Mg17Al12 (I-43m): calculated and measured properties

Formation energy: calculated: r2SCAN meta-GGA -0.017 eV/atom | lab: -110 kJ/mol, or -0.039 eV/atom (formation enthalpy, α-Mn type)
Young's modulus: calculated: r2SCAN meta-GGA 69.6 GPa | lab: 71.9 GPa; 75.8 GPa (β, precipitate in AZ 61 alloy, 4 mN peak load, nanoindentation)